DFT results

[DFT-PBEsol] Sc5Ge3 [P63/mcm], Nb substituting for Sc (8-fold site), 10% Nb: electronic DOS in a window of about ±0.4 eV centered on the Fermi energy = 0.734 states/eV per atom
[DFT-PBEsol] HfTaRu₂ [Fm3̄m]: electronic DOS in a window of about ±0.4 eV centered on the Fermi energy = 0.925 states/eV per atom
[DFT-HSE06] ZrGa2Al [I-4m2], neutral Ga-on-Al antisite, 36-atom cell: electronic DOS in a window of about ±0.4 eV centered on the Fermi energy = 0.241 states/eV per atom
[DFT-r2SCAN] Ta₂MoVS₈ [Pmm2], point defect Hᵢ (q = 0), 24-atom cell: electronic DOS in a window of about ±0.4 eV centered on the Fermi energy = 0.354 states/eV per atom, spin polarization near EF = -9.41 %, net spin magnetisation per cell = 2.891 μ_B, max. atomic spin moment ms = 0.908 μ_B